formula	space group	method	energy of formation [eV/atom]
Co3PdSb4	P63/mmc	r2SCAN	-0.12